Calculated properties

When CdZnGeO4 (No. 74) ((010) in-plane biaxial strain of +0.5%) is calculated with MACE-MPA-0 (machine-learned potential), the strain energy is 0.437 meV atom⁻¹ and the average in-plane normal stress (+ tensile, − compressive) is 1.152 GPa.
We ran MACE-MPA-0 (machine-learned potential) on magnesium cadmium zinc oxide (MgCd3Zn3O7) (No. 8) (under uniaxial strain of +1.6% in the [001] direction, other dimensions fixed) and found that its strain energy is 1.919 meV atom⁻¹ and its σ (uniaxial, tension positive) is 2.706 GPa.
When copper aluminum titanium oxide (CuAlTi2O6) (No. 146) (+2.4% biaxial (0001) strain at constant perpendicular cell length) is calculated with r²SCAN, the strain energy is 18.58 meV atom⁻¹ and the average in-plane normal stress (+ tensile, − compressive) is 12.05 GPa.
We ran DFT-LDA on perovskite CsCdF3 ((001) in-plane biaxial strain of -2.4%) and found that its strain energy is 10.15 meV atom⁻¹ and its average in-plane normal stress (+ tensile, − compressive) is -4.212 GPa.